EuHfO3 (Pm-3m) was studied in PBE, where its calculated minimum direct band gap equals 0.41 eV.

Within r²SCAN+U, NaCoMoO4(OH) (#9) is found to have a largest altermagnetic band splitting of 0.31 eV, an average altermagnetic (AM) splitting of opposite-spin bands of 0.039 eV and a stabilization energy of the best altermagnetic state over the best non-altermagnetic state of 0.0 meV per magnetic atom.

PdBrCl (#156) was studied in r²SCAN+rVV10, where its crystal density equals 4.83 g/cc, its E_compound − E_competing phases equals 24 meV/atom and its cohesive energy E_c equals 2.94 eV per atom.

SrZnAl2Si (#107) was studied in PBE, where its enthalpy of formation equals -0.31 eV per atom.

Within r²SCAN, Cs2Ag2F9 (C2/m) (remark: the magnetic order is undecided) is found to have a net spin moment of 0.08 μ_B/atom.

Within r²SCAN, SrOsO4(OH)2 (P1) is found to have a calculated bandgap energy of 1.70 eV.

Within r²SCAN+rVV10, CsMn2CuAs2 (#129) is found to have a calculated bandgap energy of 0.19 eV.

NbBr4 (#12) was studied in HSE06, where its calculated minimum direct band gap equals 1.86 eV.

Within HSE06, CuTe2Cl (#18) is found to have a calculated bandgap energy of 1.57 eV. When CuTe2Cl (P21/c) is measured, the optical gap is 1.2 eV (single crystal, 298 K, spectral reflectance).

KAlTiO4 (#147) was studied in r²SCAN, where its net spin moment equals 0.00 μ_B/atom.

Ca3CdPb2 (#65) was studied in PBE, where its crystal density equals 6.01 g/cc, its E_compound − E_competing phases equals 23 meV/atom, its cohesive energy E_c equals 2.55 eV per atom and its total density of states (TDOS) at E_F equals 0.43 per eV per atom.

Within DFT (HSE06), AgNiF3 (Cmcm) is found to have a bandgap of the HSE06 calculation used as input to G0W0 of 3.71 eV.